Formula & Space group & Case & Method & Remark & E$_{surf}$ [J/m²] & measured \\
\hline
rutile (TiO$_{2}$) & - & (101) face, film thickness 5.0 Å & SevenNet-l3i5 (machine-learned potential) & - & 0.7 & TiO2 (rutile, P42/mnm): mean surface energy = 2.2 J/m² (surface enthalpy) \\
cubic MoSi & No. 198 & (001) face, film thickness 9.7 Å & DFT (LDA) & doubtful: it includes the strain energy of another functional's geometry & 2.6 & - \\
orthorhombic Ni$_{2}$GaAs & No. 26 & (010) face, film thickness 11.6 Å & DFT-PBE & - & 1.2 & - \\
CsCl-type PtAl & - & (110) face, film thickness 17.3 Å & SevenNet-l3i5 (machine-learned potential) & - & 0.8 & - \\
TaW & Cmmm & (100) surface, 8.0 Å film & EAM (force field) & - & 2.7 & - \\
Si2N2O & Cmc21 & (010) surface, 5.5 Å film & DFT-PBE & - & 2.0 & - \\
orthorhombic TiTaSi$_{4}$ & No. 22 & (110) face, film thickness 6.2 Å & SevenNet-l3i5 (machine-learned potential) & - & 2.3 & - \\
hexagonal RhB & - & (10-10) face, film thickness 8.7 Å & DFT-PBEsol & - & 2.7 & - \\